Simulation summary

Li19Cd10In2Sn8SbS39 in P1, triclinic by DFT (r2SCAN) => magnetic moment per atom 0.00 μ_B/atom
Ni-Pt-Cu compound Ni3Pt13Cu2 in P-31m, trigonal by DFT (r2SCAN) => density 18.23 g/cm³, energy relative to competing phases 21 meV/atom, cohesive energy E_c 5.42 eV per atom, N(E_F) 0.65 per eV per atom
SiB3 in Imma, Al on Si's site by the study of a defect (r²SCAN, against HSE06's band edges) => defect formation energy at mid-gap under the most favorable growth conditions 1.28 eV
NaSc2Ti4Nb4N11 in P-3m1 by DFT (r2SCAN) => bulk modulus B_0 243 GPa
Ba3MgGe2O8 in P-3, trigonal by DFT (r2SCAN) => formation energy from the elements -2.68 eV per atom
Ir5Pt6Cu4 in P-3m1, (0001) surface by RPBE (remark: on (0001), next to Pt) => dissociative adsorption barrier of gas-phase H2 (RPBE) 0.55 eV, RPBE energy of the H2 dissociation transition state relative to the gas-phase molecule and clean surface 0.55 eV, RPBE dissociative adsorption energy of H2 (adjacent fragments) -0.29 eV
BaBeGeO4 in P63 by hybrid DFT (HSE06) => calculated band gap E_g 5.83 eV
W-Mn-Pt compound W7Mn2Pt3 in P4/mmm, tetragonal by DFT (r2SCAN) => average volume per atom 15.5 Å³/atom
NaBeB3O6 in C2221, orthorhombic by DFT (r2SCAN) => formation energy from the elements -2.56 eV per atom
barium copper silicide BaCuSi in Pnma, orthorhombic, (001)-oriented surface by DFT (r2SCAN) => work function 1.94 eV
ZnSc2Ga2O7 in P63mc by hybrid DFT (HSE06) => bulk modulus calculated with the HSE06 hybrid functional 192 GPa, HSE06 shear modulus G 80 GPa, Young's modulus E from the HSE06 hybrid functional 212 GPa
Cu2BeSiTeSe3 in Pc, monoclinic by hybrid DFT (HSE06) => formation energy from the elements -0.48 eV per atom
lead hafnium oxide Pb2HfO6 in Pbcn, orthorhombic by DFT (r2SCAN) => magnetic moment per atom 0.00 μ_B/atom
zinc aluminum sulfide Zn2Al2S5 in P21, monoclinic, phosphorus dopant on a sulfur site (P_{S}) by the study of a defect (r²SCAN, along one configuration coordinate) => acceptor-related photoluminescence bandwidth (room temperature) 0.44 eV, total Huang-Rhys (HR) factor of the defect centre 15.4
zinc beryllium selenide ZnBe3Se4 in I-42m, tetragonal, arsenic dopant on a selenium site (As_{Se}) by the study of a defect in HSE06 (with r²SCAN's lattice and size correction) => donor ionisation energy E_C − E_D calculated with HSE06 3.11 eV, acceptor transition level of the defect above the valence band maximum (HSE06) 1.02 eV, deepest defect level from the nearest band edge (HSE06) 1.02 eV
NiCu2Be2 in P4/mbm, (310) surface, no spin by DFT (r2SCAN) => work function 4.90 eV
SrCa3N2F2 in R-3m, rhombohedral by hybrid DFT (HSE06) => formation energy from the elements -2.00 eV per atom
titanium osmium iridium germanide Ti2OsIr2Ge2 in R3m, rhombohedral by DD-RSH-CAM with spin-orbit coupling => calculated DD-RSH-CAM minimum direct gap minus fundamental gap 0.49 eV
ordered Na0.5Li1.5S in P21/m, monoclinic by DFT (r2SCAN) => rigidity modulus 26 GPa, Young's modulus (Y) 64 GPa
SrTh3Al8 in Pmmn by DFT (r2SCAN) => formation energy from the elements -0.43 eV per atom
RuIr8(NH3)2(AsS)8(S2) in P21/c, monoclinic by hybrid DFT (HSE06) => calculated smallest direct gap 1.57 eV
radium lanthanum titanium oxide RaLaTi2O6 in Pm-3m, cubic, (210)-oriented surface by r²SCAN+rVV10 => surface energy per unit area 1.59 J m-2
SbAs3O6 in P4332, cubic by r²SCAN+rVV10 => average volume per atom 16.3 Å³/atom
Si39C41 in P-4 by hybrid DFT (HSE06) => magnetic moment per atom 0.00 μ_B/atom
cesium bismuth sulfide Cs4Bi2S in C2/m, monoclinic by r²SCAN+rVV10 => magnetic moment per atom 0.00 μ_B/atom
manganese germanide Mn9Ge in P4/m, tetragonal by DFT (r2SCAN) (remark: the magnetic order is undecided) => magnetic moment per atom 0.36 μ_B/atom
Ca3WO6 in R3, (11-20) surface, against: GaN by band alignment in G0W0 (on r²SCAN's bands) (remark: about 0.4 eV more on a face of like energy) => electron injection barrier from GaN (G0W0) 1.30 eV
TiW2Si3O14 in C2, monoclinic by DFT (r2SCAN) => average volume per atom 15.6 Å³/atom
MgPd2Pb in Fm-3m by DFT (r2SCAN) => average volume per atom 17.8 Å³/atom
W3TeSe5 in R3m by hybrid DFT (HSE06) => calculated smallest direct gap 1.45 eV, calculated energy gap including spin-orbit interaction 1.12 eV
Ta9S5 in Aem2 by DFT (r2SCAN) => average surface energy of the equilibrium crystal shape 0.43 J m-2, surface area fraction of the dominant form on the equilibrium crystal shape 76 %, particle flatness (Wulff model) 5.07, elongation of the Wulff polyhedron 1.76, Wulff crystal sphericity 0.52, formation energy at a particle size of 5 nm -0.656 eV per atom
indium gallium arsenide In2GaAs3 in Imm2, orthorhombic by DFT (r2SCAN) => formation energy from the elements -0.40 eV per atom